{"compound": "bare Si(100)-p(2x2) slab with buckled dimers compared with an amorphous SiO₂ slab terminated by 4.1 OH per nm²", "system": "initial uptake of SiH4 with no inhibitor, precursor partial pressure 10 Pa", "method": "transition-state theory on HSE06-D3(BJ)//r²SCAN+rVV10 (no better than guessing on published processes)", "remark": "r2SCAN+rVV10 missed its lab check on sticking probabilities; first steps on ideal surfaces, not a film's selectivity; one patch of a glass that a learned potential made; the slab has a lower form; this approach missed its lab check on selectivity", "log10 uptake rate ratio (bare Si to SiO₂) at 400 °C": 10.8, "log10 uptake rate ratio (bare Si to SiO₂) at 500 °C": 9.4, "log10 uptake rate ratio (bare Si to SiO₂) at 600 °C": 7.6}